First-principles data

compound & symmetry & case & theory & remark & result \\
\hline
CH$_2$CH$_2$NH$_2$ adsorbed on the Co/Si-terminated CoSi$_2$(110) surface & - & - & RPBE//rev-vdW-DF2 & the same calculation in rev-vdW-DF2 missed its lab check & ΔE$_f$ (vs. CH$_4$(g), NH$_3$(g), H$_2$(g)) 1.68 eV \\
N_O near the SiO$_2$/Si$_3$N$_4$ interface & - & 5.2 Å into the amorphous SiO2 from interface 2, at a site bonded to 2 Si, Fermi level at the VBM of amorphous Si3N4, against N2 molecules and O2 molecules & DFT (r2SCAN) & one site in one model; not checked against measurements & defect formation energy in charge state +1 7.08 eV; defect formation energy in charge state 0 5.23 eV \\
CF on O-precovered Ru(0001) (9.8 O/nm²) & - & supercell area of 1.02 nm² & RPBE//rev-vdW-DF2 & the same calculation in rev-vdW-DF2 missed its lab check on clean surfaces & ΔE$_f$ (vs. CH$_4$(g), HF(g), H$_2$(g)) 2.36 eV; E$_{ads}$ − E$_{ads}$(clean surface), positive if weaker 0.79 eV \\
CCCHCC adsorbed on Al/Cu-terminated θ-CuAl2(101) & - & - & rev-vdW-DF2 & this method missed its lab check & formation energy referenced to gas-phase CH$_4$ and H$_2$ 8.49 eV \\
adsorbed TaI on the Al-terminated (110) surface of Al$_3$Ta at a preadsorbed Al coverage of 17.2 atoms nm⁻² & - & supercell area of 1.4 nm² & RPBE//rev-vdW-DF2 & the same calculation in rev-vdW-DF2 missed its lab check on clean surfaces; the surface itself rearranges; an adsorbed state may be short-lived & E$_{form}$ (ref. Ta(s), HI(g), H$_2$(g)) 0.04 eV; E$_{ads}$ − E$_{ads}$(clean surface), positive if weaker 0.10 eV \\
Cl_O defect in a-In-Ga-Zn-O with a cation ratio of In:Ga:Zn = 3:1:1 & - & where the host O had bonds of 1.83 Å to Ga and 2.07 and 2.20 Å to In, Fermi level at the bottom of the conduction band, with respect to 1/2 Cl$_2$ and 1/2 O$_2$ & hybrid DFT (HSE06) & a learned potential made the glass; not checked against measurements; one site in one model; includes a lasting rearrangement of the glass & formation energy in charge state +1 0.66 eV \\
Si vacancy near the interface of coherently strained Si$_{0.5}$Ge$_{0.5}$ on a Si(001) substrate & - & 2.0 Å into the Si from interface 1, at a site bonded to 4 Si, Fermi level at the VBM of Si0.5Ge0.5, against Si & DFT (r2SCAN) & one site in one model; a nearby site is lower; a lower state of another sort isn't counted; not checked against measurements & defect formation energy in charge state +2 4.73 eV; defect formation energy in charge state +1 4.28 eV; defect formation energy in charge state 0 3.84 eV; defect formation energy in charge state -1 3.92 eV \\
interstitial C near the interface of Si4O5N2 on Si(001) & - & 0.7 Å into the Si from interface 2, bonded to 1 H + 3 Si at charge +2, bonded to 3 Si at charge -2, Fermi level at the VBM of Si, against graphite & HISS & one site in one model; the defect moves or rebonds away from this site; not checked against measurements & defect formation energy in charge state +2 1.50 eV; defect formation energy in charge state +1 1.81 eV \\
CH$_2$CH$_2$I on F-precovered Ir(111) (11.6 F/nm²) & - & supercell area of 1.03 nm² & rev-vdW-DF2 & this method missed its lab check on clean surfaces & ΔE$_f$ (vs. CH$_4$(g), HI(g), H$_2$(g)) -0.70 eV; E$_{ads}$ − E$_{ads}$(clean surface), positive if weaker -1.12 eV \\
WO adsorbed on the O-precovered (12.1 nm⁻²), Si-terminated (112) surface of tetragonal WSi$_2$ & - & supercell area of 1.24 nm² & RPBE//rev-vdW-DF2 & the same calculation in rev-vdW-DF2 missed its lab check on clean surfaces; the surface itself rearranges; the layer rearranges into a higher form than its reference, and a lower one may exist; may include a further rebuilding of the surface & E$_{form}$ (ref. W(s), H$_2$O(g), H$_2$(g)) 2.16 eV; E$_{ads}$ − E$_{ads}$(clean surface), positive if weaker 2.61 eV \\
Al(N(CH3)2)(dmap) adsorbed on Al/Cu-terminated η2-CuAl(001) (axes b < c < a) & - & dmap: 1-dimethylamino-2-propoxide & RPBE//rev-vdW-DF2 & the same calculation in rev-vdW-DF2 missed its lab check & formation energy (reference states: Al(s), CH$_4$(g), H$_2$O(g), NH$_3$(g), H$_2$(g)) 5.98 eV \\
PH adsorbed on Rh(100) & - & - & rev-vdW-DF2 & this method missed its lab check & formation energy referenced to gas-phase PH$_3$ and H$_2$ -3.09 eV \\
intermetallic Ru$_2$Al$_3$ & I4/mmm & V$_{\mathrm{Al}}^{0}$, rich limits from the elemental reference phases or the onset of spontaneous vacancy formation, neglecting secondary compound phases & optB86b-vdW on r2SCAN geometries & not checked against measurements & defect formation energy (Ru-rich) 1.87 eV; defect formation energy (Al-rich) 2.98 eV \\
NiCl adsorbate on delta-Ni$_2$Si(100) indexed with b < a < c, Ni termination, precovered with N(CH$_3$)$_2$ at 3.8 nm⁻² & - & supercell area of 1.05 nm² & rev-vdW-DF2 & this method missed its lab check on clean surfaces; the layer rearranges into a higher form than its reference, and a lower one may exist & E$_{form}$ (ref. Ni(s), HCl(g), H$_2$(g)) -1.21 eV; E$_{ads}$ − E$_{ads}$(clean surface), positive if weaker 0.14 eV \\
SiF$_2$CH$_3$ on a C54 TiSi$_2$(131) surface terminated by both Si and Ti atoms (indexed with a < b < c) & - & - & r2SCAN+rVV10//rev-vdW-DF2 & the same calculation in rev-vdW-DF2 missed its lab check & ΔE$_f$ [CH$_4$(g)/SiH$_4$(g)/HF(g)/H$_2$(g) reference] -3.96 eV \\
O vacancy near the interface of amorphous SiO$_2$ on monolayer MoS$_2$ & - & 3.5 Å deep in amorphous SiO$_2$ from interface 2, site coordinated to 2 Si, E$_F$ = 0 measured from the VBM of 1L MoS$_2$, molecular O$_2$ reference & HSE06+D3(BJ) & one site in one model; not checked against measurements & defect formation energy in charge state 0 5.95 eV \\